| compound | theory | V/N [Å^3/atom] |
|---|---|---|
| orthorhombic tellurium hexafluoride | r2SCAN+rVV10 | 13.7 |